Computed values

crystal	space group	system	theory	calculated band gap [eV]
La₃ScO₆	R3, no. 146	-	B3LYP	5.42
ordered Ge₀.₁₂₅Si₀.₈₇₅	P4̄3m, no. 215	-	DFT (PBEsol)	0.28
CdHg₂Te₃	P3m1, no. 156	-	LAK	0.00
AlB3N2P2	P3m1	-	HSE06@PBE	1.07
ordered GeSe₀.₅Te₀.₅	P2₁/m, no. 11	-	rev-vdW-DF2	0.31
HfSi₂N₄	P2₁/m, no. 11	-	r2SCAN meta-GGA	2.73
Ca₂AlTaO₆	P4/mmm, no. 123	-	HSE06@PBE	3.56
Ti₃Mo₅N₈	Pmm2, no. 25	[001] axis strained uniaxially by +3%	revPBE	0.00